hexagonal VWSe4 (P-6m2) was studied in PBE+D3(BJ), where its mass density equals 7.809 g/cm³, its average nearest-neighbor distance equals 2.507 Å, its cell parameter a equals 3.284 Å, its c equals 12.54 Å and its V-site bond length averaged over the 6 nearest neighbours equals 2.480 Å.

Within HSE06@PBE, W3S5Se (Cm) (+1% biaxial strain in the (001) plane) is found to have a theoretical minimum direct energy gap of 1.476 eV.

Ni2InSb (P21) was studied in PBE, where its cell volume per atom equals 16.8 Å³/atom.

Within r²SCAN, rhombohedral Ga7PAs6 (R3) is found to have a hole conductivity effective mass (directional harmonic mean) of 0.137 mₑ.